Computed values

C8H12FN7O3 (space group P-1) | r²SCAN+rVV10 | average volume per atom: 8.6 Å³/atom